DFT results

| crystal | space group | case | functional | remark | result |
|---|---|---|---|---|---|
| SnSe | - | isolated sheet, +1.5% biaxial strain in its plane | r²SCAN | doubtful: it relaxed to a cell whose proportions differ from the given one's by over 8% | mean in-plane 2D stress (positive = tensile) 0.609 N/m |
| triclinic C6H6AlIO2 | P-1 | - | HSE06+D3 | - | theoretical bandgap energy 4.06 eV |
| monoclinic In5AgAuNi5 | Cm | - | PBEsol | - | formation energy -0.11 eV atom⁻¹ |
| orthorhombic SnSrSe2 | Pmc21 | - | MACE-MPA-0 (machine-learned potential) | - | formation energy -1.26 eV atom⁻¹ |
| Pb2SiTeSe3 | P21/m | on the lattice of Ba2SiTeSe3 | r²SCAN | - | m_e* 0.37 m₀ |
| Cd3HgSe4 | Pmm2 | - | HSE06 | - | m_e* 0.08 m₀ |
| Ra2SH2 | I4/mmm | - | SCAN0 | - | theoretical bandgap energy 4.16 eV |
| triclinic Al3Sc2SiGe | P-1 | +3% biaxial strain in the (001) plane | HSE06 | - | density of states N(E) averaged over approximately E_F ± 0.4 eV 0.260 states/eV per atom |
| tetragonal Cu3Pt5 | P4/mmm | - | EAM (force field) | - | lowest Γ-point phonon frequency excluding acoustic modes (imaginary reported as negative) 45.94 cm⁻¹ |
| trigonal Co9FeCr2N3 | P-3m1 | - | SevenNet-l3i5 (machine-learned potential) | - | Hill shear modulus 57.71 GPa; isotropic Young's modulus in the Voigt–Reuss–Hill (VRH) scheme 155.6 GPa; C11 238.9 GPa; C12 135.1 GPa; C13 129.5 GPa; C33 266.9 GPa |
| monoclinic Mo4W2Nb | C2/m | +0.8% uniaxial strain along [001] | PET-MAD-S 1.6 (machine-learned potential) | - | strain energy 0.723 meV atom⁻¹; stress along the uniaxial loading direction (positive for tension) 1.778 GPa |
| monoclinic C26H16Se2 | P2/c | - | rVV10 | doubtful | orientationally averaged effective hole mass (harmonic average) 4.284 m₀ |
| rhombohedral TaCo2ScO6 | R3 | - | MGGAC | - | net magnetic moment μ 0.02 μ_B/atom |
| In4BP5 | R3m | - | HSE12 | doubtful | theoretical E_g (direct) 0.593 eV |
| orthorhombic ordered PbSe0.5Te0.5 | Pmn21 | - | r2SCAN+rVV10 | - | volume per atom 32.0 A^3/atom |
| tetragonal scheelite VBiO4 | - | - | PBEsol | - | theoretical E_g (direct) 2.070 eV |
| C30H32N2O2 | P-1 | at 2 GPa | DD-RSH-CAM | - | theoretical E_g (direct) 2.192 eV |
| scheelite-type BaWO4 | I41/a | - | revPBE0 | - | theoretical bandgap energy 7.15 eV |
| cubic Al4Ir3Pt | Im-3m | - | r²SCAN | - | volume per atom 13.7 A^3/atom |
| rhombohedral Sn4AgAu2 | R-3m | - | HSE03+SOC | - | density of states N(E) averaged over approximately E_F ± 0.2 eV 0.363 states/eV per atom |
| triclinic Cd2Pb4O4BrCl3 | P1 | +1.5% biaxial strain in the (010) plane, other dimensions held | rVV10 | - | orientationally averaged effective hole mass (harmonic average) 1.427 m₀; strain energy 3.267 meV atom⁻¹; average of the two in-plane principal stresses (tension taken as positive) 1.491 GPa |
| monoclinic SbSe2 | C2/m | +2% biaxial strain in the (001) plane | r2SCAN+rVV10 | - | theoretical bandgap energy 0.88 eV |
| BaZrN2 | R-3m | -1.6% biaxial strain in the (10-10) plane | PBEsol | - | average Fermi velocity 3.003 10⁵ m/s; strain energy 9.355 meV atom⁻¹; average of the two in-plane principal stresses (tension taken as positive) -5.806 GPa |
| rhombohedral CuLi4Cl5 | R3m | - | PBEsol | - | m_e* 0.46 m₀ |